First-principles data

| compound | symmetry | system | functional | result |
|---|---|---|---|---|
| tetragonal La2SbTe3 | P4/nmm | phosphorus atom occupying a tellurium lattice site (PTe) (site 1 of 3), doped with 4.17% phosphorus | r²SCAN | unit-cell parameter a 4.462 angstrom; unit-cell parameter c 19.09 angstrom; change in average atomic volume -0.951 % |
| tetragonal Ga3MgCa (100) | I-4m2 | 4.2 Å thick film | PBEsol | density of states N(E) averaged over approximately EF ± 0.2 eV 0.437 states/eV per atom |